Simulation summary

Calculations on RbIn2 [Imma] (on the lattice of CsIn2) with r²SCAN yield a mean nearest-neighbour distance of 3.330 Å and a mean distance between the rubidium site and the 14 closest atoms of 3.959 Å.

With HSE06, we obtain for beta-cristobalite SiO<sub>2</sub> [I-42d] (+3% uniaxial strain along [100], other dimensions held) a mean nearest-neighbour distance of 1.608 Å, a d<sub>min</sub>(O–first shell) of 1.606 Å and a longest O bond length in the first coordination shell of 1.614 Å.